bare CoSi2(111) slab whose topmost trilayer is Si–Co–Si, surface Co atom (bonded to 7 Si, and to C of the adsorbate; 0.7 Å below the adsorbate-free surface's top heavy atom) beside intact adsorbed CO2, θ = 0.91 nm⁻² / PBEsol ΔSCF on r2SCAN+rVV10 geometries (remark: its lab check passed, but had no case like this; its calibration, in a metal, may not carry over) / Co 2p3/2 binding energy (referenced to the Fermi level, calibrated to one measured line) 778.91 eV
bare Co(0001), surface Co atom (bonded to 9 Co, and to O of the adsorbate; level with the adsorbate-free surface's top heavy atom; one of 3 alike) beside the adsorbed product of the step MoOCl4 → MoOCl3* + Cl*, coverage 1.19 per nm² / RPBE ΔSCF on r2SCAN+rVV10 geometries (remark: its lab check passed, but had no case like this; its calibration, in a metal, may not carry over; the product may have lower forms; about the mean of a spin-split line) / Co 2p3/2 binding energy (referenced to the Fermi level, calibrated to one measured line) 778.20 eV